Formula	Space group	Case	Theory	Remark	Result
VW2GeSi5	I4mm	neutral Ge-on-Si antisite (site 3 of 5), 36-atom cell	DFT-PBEsol	-	density of states within about 0.4 eV of the Fermi level 0.263 states/eV per atom
orthorhombic Sn5Ge3O8	Pmm2	-	GW (G0W0 from r2SCAN)	-	calculated band gap 0.60 eV
orthorhombic Hf3Co3Ga	Cmcm	neutral vacancy on the Co sublattice (V_{Co}) (9-fold site), 42-atom cell, μ_i = μ_i(pure element)	DFT-HSE06	doubtful: it includes the strain energy of another functional's geometry	defect formation energy 1.47 eV
tetragonal TiVNi2Ge4	I4/mmm	-	N12	doubtful: it includes the strain energy of another functional's geometry	energy of formation -0.41 eV/atom